| Compound | Symmetry | Theory | Remark | Result |
|---|---|---|---|---|
| LiSbTeO$_{6}$(10$\bar{1}$0) | R3, No. 146 | HSE06, with the vacuum from r2SCAN+rVV10 | - | ionization energy I from DFT-HSE06 8.81 eV; EA (HSE06, most stable surface) 5.89 eV |
| Ti$_{4}$YNd$_{3}$O$_{14}$ | R$\bar{3}$m, No. 166 | DFT-r2SCAN | 4f moments left out | magnetic moment 0.0 Bohr magnetons per atom |